Calculated properties

Formula, Method, Remark, Dielectric constant κ (static)
amorphous Zn78Zr13Ge9 oxide, DFT-r2SCAN, a learned potential made the glass, 14.883